DFT results

compound	space group	theory	result
monoclinic Sr2AlSi2	#12	r2SCAN meta-GGA	aluminum 3p occupation number per atom 2.6; barycentre of the filled part of the Al 3p band referenced to the Fermi energy -2.75 eV; silicon 3p occupation number per atom 3.5; barycentre of the filled part of the Si 3p band referenced to the Fermi energy -2.58 eV
Sc5Ru4In	P4/mmm	r2SCAN meta-GGA	indium 5p occupation number per atom 2.4; barycentre of the filled part of the In 5p band referenced to the Fermi energy -2.42 eV
TaRuPtCu	F-43m	r2SCAN meta-GGA	tantalum 5d occupation number per atom 3.8; barycentre of the filled part of the Ta 5d band referenced to the Fermi energy -3.80 eV; ruthenium 4d occupation number per atom 7.5; barycentre of the filled part of the Ru 4d band referenced to the Fermi energy -2.77 eV; platinum 5d occupation number per atom 8.8; barycentre of the filled part of the Pt 5d band referenced to the Fermi energy -4.76 eV
LaY2MgAu4	R-3m	r2SCAN meta-GGA	lanthanum 5d occupation number per atom 2.3; barycentre of the filled part of the La 5d band referenced to the Fermi energy -2.34 eV; lanthanum 4f occupation number per atom 0.2; barycentre of the filled part of the La 4f band referenced to the Fermi energy -2.24 eV; yttrium 4d occupation number per atom 2.3; barycentre of the filled part of the Y 4d band referenced to the Fermi energy -2.60 eV
cubic Sr2InRhO6	#225	r2SCAN meta-GGA	oxygen 2p occupation number per atom 5.0; barycentre of the filled part of the O 2p band referenced to the Fermi energy -2.89 eV
tetragonal V2Rh3In	#123	r2SCAN meta-GGA	indium 5p occupation number per atom 2.2; barycentre of the filled part of the In 5p band referenced to the Fermi energy -4.19 eV
beta-quartz GeO2	P6222	r2SCAN meta-GGA	germanium 4s occupation number per atom 0.5; mean energy of the filled germanium 4s states measured from the valence band edge -7.65 eV; germanium 4p occupation number per atom 1.0; mean energy of the filled germanium 4p states measured from the valence band edge -3.87 eV; oxygen 2p occupation number per atom 5.1; mean energy of the filled oxygen 2p states measured from the valence band edge -1.92 eV
tetragonal Cs2AuI6Br	#139	r²SCAN+rVV10	cesium 5p occupation number per atom 6.0; mean energy of the filled cesium 5p states measured from the valence band edge -7.56 eV; gold 5d occupation number per atom 9.5; mean energy of the filled gold 5d states measured from the valence band edge -4.13 eV; iodine 5p occupation number per atom 5.3; mean energy of the filled iodine 5p states measured from the valence band edge -1.34 eV
orthorhombic SrNi2Ti2O7	#42	r²SCAN+U	nickel 3d occupation number per atom 8.2; mean energy of the filled nickel 3d states measured from the valence band edge -2.48 eV; titanium 3d occupation number per atom 2.0; mean energy of the filled titanium 3d states measured from the valence band edge -3.43 eV; oxygen 2p occupation number per atom 5.1; mean energy of the filled oxygen 2p states measured from the valence band edge -2.68 eV
rhombohedral Co3IrSb12	#148	r2SCAN meta-GGA	cobalt 3d occupation number per atom 8.0; mean energy of the filled cobalt 3d states measured from the valence band edge -1.91 eV; iridium 5d occupation number per atom 8.2; mean energy of the filled iridium 5d states measured from the valence band edge -3.25 eV; antimony 5s occupation number per atom 1.7; mean energy of the filled antimony 5s states measured from the valence band edge -9.52 eV
tetragonal ZrNiRhZn	#119	r2SCAN meta-GGA	zinc 3d occupation number per atom 9.9; barycentre of the filled part of the Zn 3d band referenced to the Fermi energy -7.35 eV
CrV2O4	I41/a	r²SCAN+U	chromium 3d occupation number per atom 4.4; mean energy of the filled chromium 3d states measured from the valence band edge -1.76 eV; vanadium 3d occupation number per atom 3.2; mean energy of the filled vanadium 3d states measured from the valence band edge -2.99 eV; oxygen 2p occupation number per atom 5.0; mean energy of the filled oxygen 2p states measured from the valence band edge -5.20 eV
monoclinic silver indium molybdate	#5	r2SCAN meta-GGA	silver 4d occupation number per atom 9.8; barycentre of the filled part of the Ag 4d band referenced to the Fermi energy -2.24 eV; indium 5s occupation number per atom 0.5; barycentre of the filled part of the In 5s band referenced to the Fermi energy -7.57 eV; indium 5p occupation number per atom 0.7; barycentre of the filled part of the In 5p band referenced to the Fermi energy -6.17 eV
orthorhombic Mg2ZrRh2	#65	r2SCAN meta-GGA	zirconium 4d occupation number per atom 2.9; barycentre of the filled part of the Zr 4d band referenced to the Fermi energy -3.16 eV; rhodium 4d occupation number per atom 8.6; barycentre of the filled part of the Rh 4d band referenced to the Fermi energy -2.83 eV
monoclinic Sb3O2S2	#12	r²SCAN+rVV10	antimony 5s occupation number per atom 1.7; barycentre of the filled part of the Sb 5s band referenced to the Fermi energy -7.96 eV; antimony 5p occupation number per atom 1.9; barycentre of the filled part of the Sb 5p band referenced to the Fermi energy -3.90 eV; oxygen 2p occupation number per atom 5.0; barycentre of the filled part of the O 2p band referenced to the Fermi energy -4.35 eV
BaPt6Ga4	P-6m2	r2SCAN meta-GGA	gallium 4p occupation number per atom 2.2; barycentre of the filled part of the Ga 4p band referenced to the Fermi energy -4.31 eV